Calculated properties

## GaTeCl (Pnnm, orthorhombic)
DFT-r2SCAN results
highest hole effective mass in any crystal direction: 4.385 mₑ
separation ΔE between the top valence band and the next lower band at the hole band edge: 0.11 eV
average effective mass of the heavier carrier: 0.49 mₑ
ratio of the larger to the smaller of the average electron and hole effective masses: 1.04

## Rb2TlH3S3 (Cm)
a calculation of effective masses (r2SCAN on HSE06's structure, without spin-orbit coupling) results
remark: or more
highest hole effective mass in any crystal direction: 50 mₑ

## CuSe2Br (P21/c, monoclinic)
r2SCAN+rVV10 results
highest hole effective mass in any crystal direction: 7.18 mₑ
separation ΔE between the top valence band and the next lower band at the hole band edge: 0.09 eV
smallest splitting between the lowest and next conduction bands near the conduction band minimum: 0.02 eV
minimum VB1–VB2 splitting over states near the VBM: 0.00 eV
in-plane m*_h,min: 0.92 mₑ
in-plane hole effective mass anisotropy (max/min): 1.7

## BiCaO3 (R3, rhombohedral)
r2SCAN+rVV10 results
highest hole effective mass in any crystal direction: 2.55 mₑ
separation ΔE between the top valence band and the next lower band at the hole band edge: 1.53 eV
smallest splitting between the lowest and next conduction bands near the conduction band minimum: 3.24 eV
minimum VB1–VB2 splitting over states near the VBM: 1.41 eV
average effective mass of the heavier carrier: 1.80 mₑ

## AlSr2SbO6 (P4/mmm, tetragonal)
a calculation of effective masses (r2SCAN on HSE06's structure, without spin-orbit coupling) results
remark: or more
highest hole effective mass in any crystal direction: 50 mₑ

## GaBaSbO (Pmc21, orthorhombic)
DFT-r2SCAN results
highest hole effective mass in any crystal direction: 15.61 mₑ
separation ΔE between the top valence band and the next lower band at the hole band edge: 0.26 eV
smallest splitting between the lowest and next conduction bands near the conduction band minimum: 0.01 eV
minimum VB1–VB2 splitting over states near the VBM: 0.18 eV
splitting between the spin-up and spin-down conduction band minima: 0.00 eV
splitting between the spin-up and spin-down valence band maxima: 0.00 eV

## Ga2AsSeBr (Pmn21, orthorhombic)
a calculation of effective masses (r2SCAN on HSE06's structure, without spin-orbit coupling) results
remark: or more
highest hole effective mass in any crystal direction: 50 mₑ

## Zn4CaO5 (I-4, tetragonal)
DFT-r2SCAN results
highest hole effective mass in any crystal direction: 2.69 mₑ
separation ΔE between the top valence band and the next lower band at the hole band edge: 0.00 eV
smallest splitting between the lowest and next conduction bands near the conduction band minimum: 4.15 eV
minimum VB1–VB2 splitting over states near the VBM: 0.00 eV